Simulation summary

formula, symmetry, functional, lowest optical phonon at Γ (negative if imaginary) by r2SCAN [cm⁻¹], highest phonon at Γ without the LO shift by r2SCAN [cm⁻¹], lowest phonon among the waves that double the cell (negative if imaginary) by r2SCAN [cm⁻¹], "most imaginary phonon (negative, or 0 if there is none) by r2SCAN [cm⁻¹]", top of the phonon spectrum by r2SCAN [cm⁻¹], mean phonon frequency by r2SCAN [cm⁻¹]
PtAg₂, P3̄m1, "r2SCAN, harmonic", 60, 165, 29, 0, 195, 119